First-principles data

Crystal, Symmetry, System, Functional, Remark, Result
Mo₄SSe₂Te₅, P3m1, "neutral interstitial F (Fᵢ), cell size N_atoms = 36", LDA, doubtful, total magnetic moment per cell 0.071 Bohr magnetons; highest spin magnetic moment among all atomic sites 0.015 Bohr magnetons
Mg₂Hg₄Se₃Te₃, P1, -, r2SCAN, -, theoretical gap between the highest occupied and lowest unoccupied levels 0.088 eV
DyAgSi, P-62m, -, PBEsol, -, a-axis lattice constant 6.940 Å; lattice constant c 4.180 Å; D_calc 8.529 g cm⁻³; average nearest-neighbor distance 2.756 Å; shortest nearest-neighbor distance 2.663 Å
FePt₂Ni₈, -, "thin (100)-oriented layer, thickness ≈ 12 Å, indices referred to the ordered cell, Pd substituted for the outermost Pt", HSE12s, -, electronic DOS in a window of about ±0.2 eV centered on the Fermi energy 0.197 states/eV per atom; spin polarisation in the vicinity of the Fermi level 3.65 %; highest spin magnetic moment among all atomic sites 3.379 Bohr magnetons
Hf₂Ni₂Au(100) surface, P4/mbm, film 6.9 angstroms in thickness, LDA, -, E_vac − E_F 4.06 eV
RuCoCu₂, P4/mmm, -, PBEsol, -, magnetization M 0.48 μ_B/atom
TaMo₃C₄, Pm3̄m, -, PBEsol, -, mean atomic volume 10.3 Å3/atom
MoBiF₆, R3̄, "neutral Bi antisite on the Mo site (Bi_{Mo}), 32-atom supercell, referenced to the pure elements", PBEsol, -, formation energy E_f -0.62 eV
K₂Cd₂F₂BrCl₃, Pm, -, HSE06, -, formation energy from the elements -1.87 eV/atom
Pt₇Ag₅, P2/m, "neutral Pt antisite on the Ag site (Pt_{Ag}) (next to 8 Ag and 4 Pt), 24-atom cell, Pt-rich growth conditions", r²SCAN+SOC, doubtful: it includes the strain energy of another functional's geometry, formation energy E_f 0.23 eV
Hf₄Zr₃C₂N₅, Cm, "B replacing C (B_{C}) (next to 3 Hf and 3 Zr), sublattice concentration 1/6", PBEsol, -, energy of substitution 1.04 eV
Ba₂RuH₆, Fm3̄m, "neutral interstitial O (Oᵢ), cell size N_atoms = 36", HSE06, -, theoretical largest energy gap near the Fermi level 3.174 eV; theoretical gap between the highest occupied and lowest unoccupied levels 3.174 eV
Li₃CeBi₂, C2/m, -, PBEsol, -, magnetization M 0.16 μ_B/atom
Ga₂SeS, R3m, "I replacing Se (I_{Se}), sublattice concentration 1/7", LDA, doubtful: it includes the strain energy of another functional's geometry, energy of substitution 1.38 eV
Cu₂Ru₁₀Ir₁₅Co₉, P3, two widely spaced dopants, PBEsol, -, electronic DOS in a window of about ±0.4 eV centered on the Fermi energy 1.099 states/eV per atom; spin polarisation in the vicinity of the Fermi level -3.38 %; total magnetic moment per cell 11.79 Bohr magnetons; highest spin magnetic moment among all atomic sites 1.415 Bohr magnetons; E_int of the pair (< 0 for attraction) 0.024 eV
Ge₃STe₂, P1, "neutral vacancy on the Te sublattice (V_{Te}) (site 2 of 4), 48-atom supercell, referenced to the pure elements", HSE06, doubtful: it includes the strain energy of another functional's geometry, formation energy E_f 1.08 eV